cubic Nb3Au(110)/tetragonal InGaAs2(100) [zincblende (110)] interface by r²SCAN+rVV10 (remark: this method failed a lab check: work of separation) → ideal work of separation 2.98 J m-2
Si0.6Lu0.4O1.8/4H-SiC gate stack by dielectric-dependent PBE0 (remark: a learned potential made the glass) → theoretical band-gap energy of the gate insulator 7.532 eV
BiGaxSc1−xO3 (x = 0.25)/SrTiO3 heterojunction, strained to SrTiO3 (001) by a dielectric-dependent hybrid + SOC → valence band offset ΔEv (positive if lower in SrTiO3) 0.712 eV, theoretical bandgap of BiGa0.25Sc0.75O3 3.510 eV, theoretical bandgap of SrTiO3 3.447 eV
KTaO3/Sr0.5Pb0.5Hf0.5Ge0.5O3 heterojunction, strained to SrTiO3 (001) by a dielectric-dependent hybrid + SOC → valence band offset ΔEv (positive if lower in Sr0.5Pb0.5Hf0.5Ge0.5O3) -1.002 eV, theoretical bandgap of KTaO3 3.854 eV, theoretical bandgap of Sr0.5Pb0.5Hf0.5Ge0.5O3 4.183 eV
tetragonal MgF2(100)/trigonal GeO2(10-11) interface by r²SCAN+rVV10 with HSE06 band edges → valence band offset ΔEv (positive if lower in GeO2) -1.55 eV, conduction band offset ΔEc (positive if lower in GeO2) 2.65 eV
Fm-3m YB12(111) on Fm-3m Pd(111) by r²SCAN+rVV10 → ideal work of separation 5.00 J m-2, shortest distance across the interface 2.15 Å, junction contact potential 0.47 eV
tetragonal MnPt(110)/orthorhombic La3TaO7(100) interface by r²SCAN+rVV10 → shortest distance across the interface 1.94 Å, interface dipole 3.35 eV
LuO1.29N0.14/4H-SiC gate stack by r²SCAN with hybrid band edges (remark: a learned potential made the glass) → valence band offset (VBO, barrier for holes from 4H-SiC into LuO1.29N0.14) 1.494 eV
cubic TiC(100)/monoclinic In2Si2O7(110) by r²SCAN+rVV10 with HSE06 band edges (remark: this method failed a lab check: a barrier's change between two metals on one substrate) → Schottky barrier height for electrons 1.48 eV, Schottky barrier height for holes 3.30 eV
hexagonal Ti(0001)/cubic AlP(111)A interface by r²SCAN+rVV10 → shortest distance across the interface 2.41 Å, interface dipole -0.11 eV
HfSiO4–crystalline TiW interface, with 2 O/nm² at the interface by r²SCAN (remark: a learned potential made the glass; this method failed its lab check) → effective metal work function 4.194 eV
6H-SiC(000-1) contacted by Sc3RuC4 by r²SCAN → specific interface energy γi 1.49 J m-2
P-4m2 InGaP2(100) [zincblende (110)] on I-42d ZnSnAs2(110) by r²SCAN+rVV10 with dielectric-dependent hybrid r²SCAN band edges (remark: not checked against measurements) → valence band offset ΔEv (positive if lower in ZnSnAs2) -0.53 eV, conduction band offset ΔEc (positive if lower in ZnSnAs2) 0.74 eV
tetragonal PdS(001)/cubic PbSe(100) interface by r²SCAN+rVV10 → ideal work of separation 0.95 J m-2, shortest distance across the interface 2.44 Å, interface dipole 0.22 eV
Ir(111)/GaN(10−10) (wurtzite structure) by r²SCAN+rVV10 → equilibrium interface separation deq 2.19 Å
orthorhombic La3TaO7(001)/cubic AlP(110) interface by r²SCAN+rVV10 with HSE06 band edges → valence band offset ΔEv (positive if lower in AlP) -2.56 eV, conduction band offset ΔEc (positive if lower in AlP) 0.11 eV
AlAs1−xSbx (x = 0.75)/InAs1−xSbx (x = 0.0625) heterojunction, strained to InAs (110) by HSE06 + SOC → conduction band offset ΔEc (positive if lower in AlAs0.25Sb0.75) -1.269 eV, valence band offset ΔEv (positive if lower in InAs0.9375Sb0.0625) 0.015 eV, theoretical bandgap of AlAs0.25Sb0.75 1.474 eV, theoretical bandgap of InAs0.9375Sb0.0625 0.221 eV
orthorhombic PtSi(011)/rhombohedral Sr2NBr(0001) interface by r²SCAN+rVV10 → shortest distance across the interface 2.50 Å, interface dipole 0.64 eV
Zr(0001) on ZnF2(110) (rutile structure) by r²SCAN+rVV10 (remark: the interface didn't stay intact; this method failed its lab check) → ideal work of separation 2.42 J m-2, work of adhesion (lesser of the work of separation and twice the metal surface energy) 2.42 J m-2, contact angle (CA) 76 deg
tetragonal Mn2Au(103)/monoclinic LaVO4(010) interface by r²SCAN+rVV10 → shortest distance across the interface 1.92 Å, interface dipole 0.55 eV
HfO2–crystalline HfN interface, with 4.5 O/nm² at the interface by r²SCAN (remark: a learned potential made the glass; this method failed its lab check) → effective metal work function 3.784 eV
I4/mmm La2BiO2(103) on Fm-3m Li2S(110) by r²SCAN+rVV10 (remark: this method failed a lab check: work of separation) → ideal work of separation 0.68 J m-2
orthorhombic ScSi(001)/rhombohedral MgAl2Se4(0001) interface by r²SCAN+rVV10 → shortest distance across the interface 3.17 Å, interface dipole 0.32 eV
hexagonal AuSn(10-10)/hexagonal InGaO3(0001) interface by r²SCAN+rVV10 → shortest distance across the interface 2.07 Å, interface dipole -0.16 eV